Calculated properties

Within DD-RSH-CAM, Sr_In in wurtzite indium nitride (remark: a charge may not be stable; a further charge may be stable; this method missed its lab check) is found to have a lowest stable charge of -1 e.